crystal  symmetry  functional  result
Li₃IrF₆  R3, no. 146  r²SCAN  density 5.36 g/cm³; energy above competing phases 37 meV/atom; cohesive energy 4.25 eV/atom
DyRe2SiC  Cmcm  r²SCAN  energy of formation -0.5 eV per atom
P-doped ZnTe (10^18.3 cm⁻³) grown at 1000 °C with an anion share of 0.2  -  Ours   (r²SCAN)  log10 of the holes per cm³ 18.30; acceptor level 0.0447 eV; log10 of the solubility per cm³ 20.45; supersaturation -1.11 eV
Ag₂PbO₂  C2/c, no. 15  HSE06  calculated least direct gap 2.51 eV